At the r2SCAN+D3(BJ) level, a 2D slab of ordered GaTe0.5Se0.5 (P63mc) (thickness of 2 layers) (remark: doubtful) shows an electron affinity of 4.39 eV.